Simulation summary

HSE predicts that an O vacancy near the interface of amorphous Al2O3 on ZnO(11-20) (2.3 Å into the ZnO from interface 1, at a site bonded to 4 Zn) (remark: one site in one model; this method missed its lab check) has a 67Zn isotropic hyperfine interaction at the main spin-bearing atom, charge state +1 of 201.1 MHz.